Q: What does scalar-relativistic r2SCAN give for a pair of neutral O and Ni atoms in vacuum (lowest of the calculated electronic states)?
A: The ΔE from the lowest to the next-lowest electronic configuration found at R = 1.1 Å is 0.54 eV, the ΔE from the lowest to the next-lowest electronic configuration found at R = 1.2 Å is 0.63 eV, the ΔE from the lowest to the next-lowest electronic configuration found at R = 1.3 Å is 0.67 eV and the ΔE from the lowest to the next-lowest electronic configuration found at R = 1.4 Å is 0.66 eV.

Task: estimate the r²SCAN result for an O atom (bonded to 2 In and 1 Zn; 2.97 Å from the defect) at interstitial H (charge -1; as H on metal; nearest metals In at 1.9 Å, In at 2.1 Å, In at 3.6 Å, In at 3.7 Å and In at 3.8 Å) in amorphous indium zinc oxide with an atomic In:Zn ratio of 2:1 (remark: such values missed their lab check; a learned potential made the glass; usually not the lowest form at this charge).
Answer: electric quadrupole coupling constant C_Q of the O-17 nucleus 4.95 MHz and EFG tensor asymmetry 0.52

Task: estimate the r2SCAN+rVV10 result for one Zr atom on a free-standing pristine PtSe2 monolayer with the octahedral 1T structure (transition state for permeation through the layer).
Answer: vertical distance from the sheet midplane 2.85 angstrom, q_Bader(Zr) 1.43 e, minimum Zr–Se distance 2.52 angstrom, minimum Zr–Pt distance 2.91 angstrom and energy cost of deforming the sheet 0.48 eV

Task: estimate the RPBE//r2SCAN+rVV10 result for the reaction O(surface) + F2(g) → 2 F(surface) + 1/2 O2(g) on pre-fluorinated monoclinic ZrO2(-111) (rearranged, F-bearing) that has lost 4.5 O/nm² and gained 2 F in place of each lost atom (cell area 1.33 nm²) (remark: not checked against measurements; a rebuilt layer, which a real surface needn't reach).
Answer: average reaction energy from zero to this coverage -3.99 eV

Task: estimate the r²SCAN result for an O atom (bonded to 1 In, 1 Ga and 1 Zn; 3.10 Å from the defect) at interstitial H (charge +1; as a hydroxyl; nearest metals Zn at 2.5 Å, Zn at 2.5 Å, In at 2.7 Å, Ga at 3.0 Å and Ga at 3.0 Å) in amorphous InGaZnO4 (cooled at 270 K/ps) (remark: such values missed their lab check; a learned potential made the glass).
Answer: electric quadrupole coupling constant C_Q of the O-17 nucleus 6.14 MHz and EFG tensor asymmetry 0.31

Q: What does rev-vdW-DF2//r2SCAN+rVV10 give for the reaction N(surface) + 3/2 F2(g) → 3 F(surface) + 1/2 N2(g) on AlN(10-10), with one F on each top Al and one H on each top N, after replacing 1.1 N per nm² by 3 F each (cell area 0.93 nm²) (remark: not checked against measurements; a rebuilt layer, which a real surface needn't reach)?
A: The average reaction energy from zero to this coverage is -9.39 eV.

Q: What does rev-vdW-DF2 give for Nb3B4 in Immm?
A: The minimum B-B distance is 1.809 angstrom, the minimum B-Nb distance is 2.374 angstrom and the minimum Nb-Nb distance is 2.921 angstrom.

Q: What does RPBE ΔSCF on r2SCAN+rVV10 geometries give for a C atom (bonded to 2 H and 2 C; C-C 1.52 Å) of intact adsorbed BuSH on bare Ir(111) (coverage 0.98 per nm²) (remark: its lab check passed, but had no case like this)?
A: The binding energy of the C 1s photoemission line (zero at the Fermi level, calibrated using one measured line) is 284.44 eV.

Q: What does HSE give for V_O near the a-HfO2/a-In3GaZn2O8 interface (distance to interface 2 = 0.7 Å, in a-In3GaZn2O8, nearest neighbors 1 × Hf, 3 × In) (remark: one site in one model)?
A: The M_tot (spin) for charge state +2 is 0.00 μB and the smallest In-In interatomic distance across the vacant site (charge state +2) is 3.49 angstrom.

Task: estimate the ωB97X-D3(BJ) result for gaseous Sn(SiH3)⁺ (singlet, cation of: (silyl)tin).
Answer: Hirshfeld atomic charge of Sn 0.85 e and Hirshfeld (stockholder) charge q on the silyl ligand 0.15 e

Q: What does PBE0-D3(BJ)//ωB97X-D3(BJ) give for the gas-phase dissociative ionization e⁻ + SiMe3(tBu) → SiMe3 + tBu⁺ + 2 e⁻ (remark: not checked against measurements)?
A: The thermodynamic threshold (T = 0 K) is 10.02 eV.

Q: What does ωB97M-V without VV10//ωB97X-D3(BJ) give for gaseous CuMe2 (name: dimethylcopper) (remark: not checked against measurements)?
A: The mean electronic polarisability at zero frequency is 9.80 Å3.

Q: What does optB88-vdW//rev-vdW-DF2 give for atomic Cl adsorbed on Ni/Si-terminated NiSi(111) precovered with 6.9 Cl per nm² (1.16 nm² cell) (remark: the same calculation in rev-vdW-DF2 missed its lab check on clean surfaces; the layer rearranges into a higher form than its reference, and a lower one may exist)?
A: The ΔE_ads (negative for stable adsorption) is -2.98 eV and the ΔE_ads relative to the clean surface (positive = weaker adsorption) is 0.84 eV.

Task: estimate the r2SCAN+rVV10 result for layered hexagonal (held flat) GaN with B on 25% of the cation sites (stress-free, one quasi-random Ga36B12N48 cell).
Answer: effective coordination number around Ga 3.3, average bond length of Ga 1.890 angstrom, effective coordination number around B 2.9, average bond length of B 1.493 angstrom, effective coordination number around N 2.3 and average bond length of N 1.668 angstrom

Q: What does rev-vdW-DF2 give for an ordered monolayer of the carboxylic acid C12H24O3 (R-COOH → RCOO* + H*, R = 11-hydroxyundecyl, H* on a surface anion) on bare α-Al2O3(0001) (3.41 molecules per nm², 2 per cell) (remark: this kind of calculation missed its lab check; such changes were mostly too negative)?
A: The coating-induced work function change Δφ from the vacuum level shift under flat-band conditions is -1.33 eV.

Task: estimate the ωB97M-V/SMD//B3LYP-D4 result for the aqueous cleavage of the Si-N bond of Si(SiH3)(NH2)2-NHSiH3 (a cluster model of silicon-rich nitride) by F⁻ (1 M etchant, 3 more waters treated explicitly, associative channel) (remark: this method missed its lab check).
Answer: free energy of the pre-reaction complex with respect to the isolated reactants at 25 °C 26.4 kJ/mol, ΔG‡(TS1) vs. separated reactants (Si–F formation, 25 °C) 58.8 kJ/mol, ΔG of the first intermediate (adduct) vs. separated reactants at 25 °C 34.8 kJ/mol, second-intermediate free energy referenced to the free reactants (adduct, 25 °C) 66.6 kJ/mol and relative free energy of the product complex (PC) at 25 °C, with the sum of the isolated reactants set to zero 10.5 kJ/mol